Calculated properties

Crystal, Space group, Method, Result
Ni₅SnSb, #123, r²SCAN, per-atom electron population of the occupied Sb(5s) states 1.6; occupied Sb 5s band center relative to the Fermi level -10.67 eV; per-atom electron population of the occupied Sb(5p) states 3.7; occupied Sb 5p band center relative to the Fermi level -4.43 eV
Sr₂RhAl₂, #166, r²SCAN, per-atom electron population of the occupied Rh(4d) states 8.6; occupied Rh 4d band center relative to the Fermi level -2.65 eV; per-atom electron population of the occupied Al(3p) states 2.5; occupied Al 3p band center relative to the Fermi level -2.69 eV
Ag₇Au₃Sn, #156, r²SCAN, per-atom electron population of the occupied Sn(5p) states 3.2; occupied Sn 5p band center relative to the Fermi level -3.81 eV
Bi3RhO7, C2221, r²SCAN, per-atom electron population of the occupied Bi(6s) states 1.7; occupied Bi 6s band center relative to the Fermi level -9.09 eV; per-atom electron population of the occupied Bi(6p) states 1.2; occupied Bi 6p band center relative to the Fermi level -4.80 eV; per-atom electron population of the occupied Rh(4d) states 7.0; occupied Rh 4d band center relative to the Fermi level -3.24 eV
Sc₃Ag₄Ge₂Si₂, #71, r²SCAN, per-atom electron population of the occupied Ge(4p) states 3.3; occupied Ge 4p band center relative to the Fermi level -3.10 eV; per-atom electron population of the occupied Si(3p) states 3.5; occupied Si 3p band center relative to the Fermi level -3.38 eV
Ca₇In₁₀, #166, r²SCAN, per-atom electron population of the occupied In(5s) states 1.3; occupied In 5s band center relative to the Fermi level -5.52 eV; per-atom electron population of the occupied In(5p) states 2.6; occupied In 5p band center relative to the Fermi level -2.55 eV
NaAlH3, Imm2, r²SCAN, "per-atom electron population of the occupied Al(3p) states 2.1; aluminum 3p band centre (filled states only, valence band top at zero) -2.17 eV; per-atom electron population of the occupied H(1s) states 1.3; hydrogen 1s band centre (filled states only, valence band top at zero) -3.31 eV"
LaSeS, #139, r²SCAN, per-atom electron population of the occupied La(5d) states 1.7; per-atom electron population of the occupied La(4f) states 0.2; occupied La 4f band center relative to the Fermi level -2.66 eV; per-atom electron population of the occupied Se(4p) states 4.2; occupied Se 4p band center relative to the Fermi level -3.57 eV; per-atom electron population of the occupied S(3p) states 4.6
ordered Mg₀.₂Zn₀.₈Ni, #123, r²SCAN, per-atom electron population of the occupied Ni(3d) states 9.1; occupied Ni 3d band center relative to the Fermi level -1.77 eV; per-atom electron population of the occupied Zn(3d) states 10; occupied Zn 3d band center relative to the Fermi level -7.42 eV
magnesium aluminium oxide, #160, r²SCAN, "per-atom electron population of the occupied Al(3p) states 0.7; aluminum 3p band centre (filled states only, valence band top at zero) -3.58 eV; per-atom electron population of the occupied O(2p) states 5.3; oxygen 2p band centre (filled states only, valence band top at zero) -2.34 eV"
Zn3SnSb3, R-3, r2SCAN+rVV10, per-atom electron population of the occupied Zn(3d) states 10; occupied Zn 3d band center relative to the Fermi level -7.45 eV; per-atom electron population of the occupied Sn(5s) states 1.7; occupied Sn 5s band center relative to the Fermi level -6.56 eV; per-atom electron population of the occupied Sn(5p) states 2.1; per-atom electron population of the occupied Sb(5s) states 1.8
LiSrBS₃, #62, r²SCAN, "per-atom electron population of the occupied B(2p) states 2.4; per-atom electron population of the occupied S(3p) states 4.9; sulfur 3p band centre (filled states only, valence band top at zero) -2.09 eV"
MgPdCuGe, #216, r²SCAN, per-atom electron population of the occupied Pd(4d) states 9.5; occupied Pd 4d band center relative to the Fermi level -3.62 eV; per-atom electron population of the occupied Cu(3d) states 9.8; occupied Cu 3d band center relative to the Fermi level -3.43 eV; per-atom electron population of the occupied Ge(4s) states 1.6; occupied Ge 4s band center relative to the Fermi level -9.09 eV
potassium trivanadate, #11, r²SCAN, "per-atom electron population of the occupied K(3p) states 6.0; potassium 3p band centre (filled states only, valence band top at zero) -10.82 eV; per-atom electron population of the occupied V(3d) states 2.9; vanadium 3d band centre (filled states only, valence band top at zero) -3.16 eV; per-atom electron population of the occupied O(2p) states 4.7; oxygen 2p band centre (filled states only, valence band top at zero) -2.23 eV"
HfPt₈, #139, r²SCAN, per-atom electron population of the occupied Hf(5d) states 2.9; occupied Hf 5d band center relative to the Fermi level -3.83 eV; per-atom electron population of the occupied Pt(5d) states 8.9; occupied Pt 5d band center relative to the Fermi level -3.42 eV
MnNiIrAl, #216, r²SCAN, per-atom electron population of the occupied Al(3p) states 2.5; occupied Al 3p band center relative to the Fermi level -4.39 eV
Bi2O3, Fdd2, r²SCAN, "per-atom electron population of the occupied Bi(6s) states 1.8; bismuth 6s band centre (filled states only, valence band top at zero) -8.87 eV; per-atom electron population of the occupied Bi(6p) states 1.4; bismuth 6p band centre (filled states only, valence band top at zero) -3.94 eV; per-atom electron population of the occupied O(2p) states 5.0; oxygen 2p band centre (filled states only, valence band top at zero) -2.88 eV"
LaPtAlGe2, I4mm, r²SCAN, per-atom electron population of the occupied La(5d) states 2.1; occupied La 5d band center relative to the Fermi level -2.95 eV; per-atom electron population of the occupied La(4f) states 0.2; occupied La 4f band center relative to the Fermi level -1.77 eV; per-atom electron population of the occupied Pt(5d) states 8.9; occupied Pt 5d band center relative to the Fermi level -4.15 eV
Cs₈HI₄Br₃, #166, r2SCAN+rVV10, "per-atom electron population of the occupied Cs(5p) states 6.0; cesium 5p band centre (filled states only, valence band top at zero) -8.15 eV; per-atom electron population of the occupied H(1s) states 1.6; hydrogen 1s band centre (filled states only, valence band top at zero) -0.04 eV; per-atom electron population of the occupied I(5p) states 5.8; iodine 5p band centre (filled states only, valence band top at zero) -1.61 eV"
GeBrF, #11, r2SCAN+rVV10, "per-atom electron population of the occupied Ge(4s) states 1.8; germanium 4s band centre (filled states only, valence band top at zero) -5.23 eV; per-atom electron population of the occupied Ge(4p) states 1.2; germanium 4p band centre (filled states only, valence band top at zero) -3.19 eV; per-atom electron population of the occupied Br(4p) states 5.3; bromine 4p band centre (filled states only, valence band top at zero) -1.79 eV"
BaPd₃Au₉, #12, r²SCAN, per-atom electron population of the occupied Ba(5p) states 6.0; occupied Ba 5p band center relative to the Fermi level -13.10 eV; per-atom electron population of the occupied Pd(4d) states 9.4; occupied Pd 4d band center relative to the Fermi level -2.33 eV; per-atom electron population of the occupied Au(5d) states 9.8; occupied Au 5d band center relative to the Fermi level -3.97 eV
Na₂FeAtO₆, #14, r2SCAN+U, "per-atom electron population of the occupied Fe(3d) states 5.6; iron 3d band centre (filled states only, valence band top at zero) -5.65 eV; per-atom electron population of the occupied At(6p) states 1.5; astatine 6p band centre (filled states only, valence band top at zero) -5.79 eV; per-atom electron population of the occupied O(2p) states 5.0; oxygen 2p band centre (filled states only, valence band top at zero) -2.10 eV"
HgSbP, #156, r2SCAN+rVV10, per-atom electron population of the occupied Hg(5d) states 9.9; occupied Hg 5d band center relative to the Fermi level -7.23 eV; per-atom electron population of the occupied Sb(5s) states 1.8; occupied Sb 5s band center relative to the Fermi level -9.48 eV; per-atom electron population of the occupied Sb(5p) states 3.1; occupied Sb 5p band center relative to the Fermi level -4.21 eV
Sc₃GaB₄, #47, r²SCAN, per-atom electron population of the occupied B(2p) states 2.6; occupied B 2p band center relative to the Fermi level -3.65 eV